crystal & space group & case & theory & remark & result & expt. \\
\hline
Pb$_{3}$Zr$_{2}$TiO$_{9}$ & P3m1 & neutral O-site vacancy (next to 1 Ti), 30-atom cell, from the pure elements & r2SCAN meta-GGA & - & formation energy 5.1 eV & - \\
chalcopyrite CuGaSe2 & I-42d & Ti substituting for Ga, 1 in 8 & r2SCAN meta-GGA & - & computed largest E$_{g}$ near the Fermi energy 0.382 eV; computed HOMO-LUMO energy gap ΔE$_{HL}$ 0.382 eV & undoped CuGaSe2 (chalcopyrite, I-42d): band gap = 1.7 eV \\
LaRh$_{2}$P$_{2}$ & I4/mmm & - & DFT (PBEsol) & - & volume 17 Å³/atom & - \\
MnP-type palladium monosilicide & - & In on the Pd site, 1 in 16 & DFT (PBEsol) & - & ΔE$_{sub}$ 3.2 eV & - \\
β-zirconium monosilicide & Cmcm & Ga on the Si site, 1 in 12 & r²SCAN+SOC & - & ΔE$_{sub}$ 0.3 eV & - \\
Nb$_{4}$CoPt$_{3}$Ge$_{4}$ & Pm & - & DFT (PBEsol) & - & DOS within ~0.4 eV of E$_{F}$ 0.625 states/eV per atom; mixing energy relative to NbCoGe and NbPtGe in the Pnma structure -1.126 meV atom⁻¹ & - \\
Sr$_{2}$Zn$_{2}$As$_{3}$ & C2/m & Cd on the Zn site (site 1 of 2), 1 in 12 & N12 & - & computed HOMO-LUMO energy gap ΔE$_{HL}$ 0.000 eV & - \\
InAl$_{5}$N$_{3}$As$_{3}$ & Cm & neutral Al antisite on the As site (site 2 of 3), 36-atom cell, from the pure elements & PET-OMAD-S (machine-learned potential) & - & formation energy 1.9 eV & - \\
CdHg2Zn2S5 & R3m & - & r²SCAN+SOC & doubtful: it includes the strain energy of another functional's geometry & formation enthalpy -0.6 eV atom⁻¹ & - \\
L12 TaRh$_{3}$ & - & Sb on the Rh site, 1 in 24 & optB88-vdW & doubtful: it includes the strain energy of another functional's geometry & ΔE$_{sub}$ 1.1 eV & - \\
ordered EuZn$_{2}$Si$_{0.5}$Ge$_{1.5}$ & Amm2 & - & r2SCAN meta-GGA & - & computed band gap 0.0 eV & - \\
Ti$_{2}$Ga$_{5}$ & P4/mbm & (100) face, 9.0 Å film & HSE06 hybrid DFT & - & DOS within ~0.2 eV of E$_{F}$ 0.517 states/eV per atom & - \\
Mn$_{3}$Pt & Pm-3m & (111) face, 4.1 Å film & mBEEF & - & net magnetization 2.2 μB per atom & - \\
RuNi$_{5}$ & Pmmn & (001) face, 10.0 Å film & r2SCAN meta-GGA & - & computed band gap 0.0 eV & - \\
RhPt$_{3}$Sb$_{8}$ & R-3 & neutral Sb-site vacancy (next to 3 Pt and 1 Sb), 24-atom cell & r2SCAN meta-GGA & - & DOS within ~0.4 eV of E$_{F}$ 0.378 states/eV per atom & - \\
IrRh & Pmmn & - & MS0 & doubtful & mean Fermi velocity ⟨v$_{F}$⟩ 4.788 10⁵ m/s & - \\